Simulation summary

When ScAl in Cmcm is calculated with DFT-r2SCAN, the total magnetic moment per atom is 0.2 μB per atom.
We ran DFT-r2SCAN on Li₃(CN₂)(N₃) in #160 and found that its total magnetic moment per atom is 0.0 μB per atom.
We ran DFT-r2SCAN on NaIO2F2 in Cmcm and found that its total magnetic moment per atom is 0.0 μB per atom.
We ran DFT-r2SCAN on Li₂BaMg in #225 and found that its total magnetic moment per atom is 0.0 μB per atom.
We ran DFT-r2SCAN on Zr₂Mn₃Co₃Ir₂ in #166 and found that its total magnetic moment per atom is 1.5 μB per atom.
We ran DFT-PBE on LiLuSi2O6 in C2/c and found that its total magnetic moment per atom is 0.0 μB per atom.
We ran DFT-r2SCAN on Mg₃Au₅ in #65 and found that its total magnetic moment per atom is 0.0 μB per atom.
We ran r²SCAN+U on BaNi2F6 in Pnma and found that its total magnetic moment per atom is 0.0 μB per atom.
We ran DFT-r2SCAN on Ba₃Pb₃V₄O₁₆ in #146 and found that its total magnetic moment per atom is 0.0 μB per atom.
When LiAlSiC₂ in #156 is calculated with DFT-r2SCAN, the total magnetic moment per atom is 0.0 μB per atom.
We ran DFT-HSE06 on Na₂AgP in #194 and found that its total magnetic moment per atom is 0.0 μB per atom.
When Ta₁₀V₂O₇ in #65 is calculated with DFT-PBE, the total magnetic moment per atom is 0.0 μB per atom.